Calculated properties

Crystal & System & Theory & Remark & Quadrupole coupling C_Q of ¹⁷O [MHz] \\
\hline
amorphous InGaZnO4 (cooled at 270 K/ps) & O atom (bonded to 1 Ga and 3 Zn; 3.16 Å from the defect) at interstitial H (charge -1; as a hydroxyl; nearest metals Zn at 2.4 Å, Zn at 2.5 Å, In at 2.7 Å, In at 2.8 Å and Ga at 3.2 Å) & LAK on r2SCAN geometries & such values missed their lab check; a learned potential made the glass; metals trap two of the electrons, and in HSE06 such forms are almost never as stable as charge +1 & 1.72 \\